Computed values

clean monoclinic HfO₂(1̄11) slab, N atom (bonded to 2 C and Zr) of intact adsorbed ZrCp(NMe2)3, coverage 0.76 per nm² / r2SCAN+rVV10 / shortest N–C bond 1.44 Å / maximum N–C bond length 1.45 Å / N–Zr bond length 2.13 Å / height relative to the topmost heavy atom of the surface before adsorption 2.5 Å
amorphous InGaZnO4 with 6.9 OH per nm², N atom (bonded to 2 C and Ga) of intact adsorbed Ga(NMe2)3, coverage 0.86 per nm² / r2SCAN+rVV10 (remark: one small patch, and a learned potential made the glass; the surface is metastable, as it has a lower form; a bond of the surface opens) / shortest N–C bond 1.45 Å / maximum N–C bond length 1.46 Å / N–Ga bond length 1.88 Å / height relative to the topmost heavy atom of the surface before adsorption 2.2 Å